{"formula": "Y2RhSn", "sg": "P2_1/m, No. 11", "case": "(010) face, 5.8 Å thin film", "xc": "DFT-PBEsol", "electronic DOS in a window of about ±0.2 eV centered on the Fermi energy [states/eV per atom]": 0.665}
{"formula": "L10 PdCd", "case": "(110) face, 10.6 Å thin film", "xc": "DFT-PBEsol", "electronic DOS in a window of about ±0.2 eV centered on the Fermi energy [states/eV per atom]": 0.330}
{"formula": "TiMnIrZn", "sg": "F-43m, No. 216", "case": "(110) face, 8.5 Å thin film", "xc": "DFT-r2SCAN", "remark": "doubtful", "electronic DOS in a window of about ±0.2 eV centered on the Fermi energy [states/eV per atom]": 0.408, "spin polarization ratio near the Fermi energy [%]": 22.70, "maximum atom-resolved spin moment [μ_B]": 4.087}
{"formula": "Hf6ZnSn2", "sg": "P-62m, No. 189", "case": "(10-10) face, 19.8 Å thin film", "xc": "DFT-PBEsol", "electronic DOS in a window of about ±0.2 eV centered on the Fermi energy [states/eV per atom]": 0.960}
{"formula": "Al", "sg": "Fm-3m", "xc": "DFT-PBEsol", "electronic DOS in a window of about ±0.2 eV centered on the Fermi energy [states/eV per atom]": 0.410, "Fermi velocity averaged over the Fermi surface [10⁵ m/s]": 14.27}
{"formula": "Co3Ni", "sg": "Pm-3m", "xc": "DFT (LDA)", "electronic DOS in a window of about ±0.2 eV centered on the Fermi energy [states/eV per atom]": 1.122, "spin polarization ratio near the Fermi energy [%]": -69.58, "maximum atom-resolved spin moment [μ_B]": 1.587}
{"formula": "Sr3Rh4Zn2", "sg": "C2/m, No. 12", "case": "(001) face, 8.3 Å thin film", "xc": "MS-PBEl", "electronic DOS in a window of about ±0.2 eV centered on the Fermi energy [states/eV per atom]": 1.001}
{"formula": "Sc4InGeC2", "sg": "P-6m2, No. 187", "xc": "DFT (LDA)", "electronic DOS in a window of about ±0.2 eV centered on the Fermi energy [states/eV per atom]": 0.458}
{"formula": "AgNbSe3", "sg": "Cmcm, No. 63", "xc": "r²SCAN+SOC", "electronic DOS in a window of about ±0.2 eV centered on the Fermi energy [states/eV per atom]": 0.070}
{"formula": "Pd7SnGe2", "sg": "I4/mmm, No. 139", "case": "(100) face, 8.0 Å thin film", "xc": "DFT-r2SCAN", "electronic DOS in a window of about ±0.2 eV centered on the Fermi energy [states/eV per atom]": 0.429}
{"formula": "Cu2PSe4", "sg": "I-42m, No. 121", "case": "(101) face, 4.8 Å thin film", "xc": "r²SCAN+SOC", "electronic DOS in a window of about ±0.2 eV centered on the Fermi energy [states/eV per atom]": 0.639}
{"formula": "Sr2Pd4As3", "sg": "I-4m2", "case": "(100) surface, 6.4 Å film", "xc": "DFT-HSE06", "remark": "doubtful", "electronic DOS in a window of about ±0.2 eV centered on the Fermi energy [states/eV per atom]": 0.354}
{"formula": "C40 NbSi2", "sg": "P6_222, No. 180", "xc": "DFT-r2SCAN", "electronic DOS in a window of about ±0.2 eV centered on the Fermi energy [states/eV per atom]": 0.351}
{"formula": "CaMgAuAl", "sg": "C2/m, No. 12", "xc": "DFT-HSE06", "electronic DOS in a window of about ±0.2 eV centered on the Fermi energy [states/eV per atom]": 0.348}
{"formula": "V3Ru", "sg": "Fm-3m", "xc": "DFT (LDA)", "electronic DOS in a window of about ±0.2 eV centered on the Fermi energy [states/eV per atom]": 0.572, "Fermi velocity averaged over the Fermi surface [10⁵ m/s]": 4.898}
{"formula": "ScZrRuAg", "sg": "P4mm, No. 99", "case": "(110) face, 6.7 Å thin film", "xc": "r²SCAN+D3(BJ)", "electronic DOS in a window of about ±0.2 eV centered on the Fermi energy [states/eV per atom]": 0.678}